{"formula": "P-62m Pd2Si(0001) on P63/mmc MoS2(0001)", "xc": "r2SCAN+rVV10", "remark": "this method failed a lab check: work of separation", "work of interfacial separation [J/m^2]": 1.15}
{"formula": "Mo₀.₇₅W₀.₂₅Te₂/ZrSeS van der Waals heterostructure", "xc": "r2SCAN+rVV10", "remark": "unreliable, as it has next to no gap", "areal binding energy [meV/Å²]": 15.48, "interlayer distance d [Å]": 3.577, "interface dipole Δ [eV]": -0.185}
{"formula": "trigonal BaSb₂O₆(101̄2) on top of orthorhombic SrBi₂Ta₂O₉(100)", "xc": "r2SCAN+rVV10 with HSE06 band edges", "VBM of BaSb₂O₆ relative to SrBi₂Ta₂O₉ [eV]": -0.44, "CBM of BaSb₂O₆ relative to SrBi₂Ta₂O₉ [eV]": 0.69}
{"formula": "InAlAs (In content 37.5%)/AlAsSb (Sb content 18.75%) heterojunction, coherently strained to (110)-oriented InP", "xc": "HSE06 + spin-orbit coupling", "CBM of AlAs₀.₈₁₂₅Sb₀.₁₈₇₅ relative to In₀.₃₇₅Al₀.₆₂₅As [eV]": 0.144, "VBM of In₀.₃₇₅Al₀.₆₂₅As relative to AlAs₀.₈₁₂₅Sb₀.₁₈₇₅ [eV]": -0.100, "computed band gap E_g of In₀.₃₇₅Al₀.₆₂₅As [eV]": 1.559, "computed band gap E_g of AlAs₀.₈₁₂₅Sb₀.₁₈₇₅ [eV]": 1.603}